Crystal; Space group; Method; Result
PbY2O2; No. 139; r²SCAN+rVV10, for its lowest face; "surface energy 0.95 J/m²; work function 3.42 eV"
CaHf4N5; No. 166; r²SCAN, for its lowest face; "surface energy 1.45 J/m²; work function 1.93 eV"
MnNi6Zn; No. 123; r²SCAN, for its lowest face; "surface energy 2.00 J/m²; work function 4.75 eV"
Mg2MnWO6; P-1; r²SCAN+U, for its lowest face; "surface energy 1.03 J/m²; ionisation energy of the face 4.88 eV"
Sc8ZrN6; No. 148; r²SCAN+rVV10, for its lowest face; "surface energy 1.58 J/m²; work function 2.64 eV"
Ti2NbC3; No. 62; r²SCAN, for its lowest face; "surface energy 1.63 J/m²; work function 3.91 eV"
Nb2CuSi2; No. 71; r²SCAN, for its lowest face; "surface energy 1.76 J/m²; work function 4.34 eV"
Pd8Bi2Sb; No. 12; r²SCAN, for its lowest face; "surface energy 0.73 J/m²; work function 4.31 eV"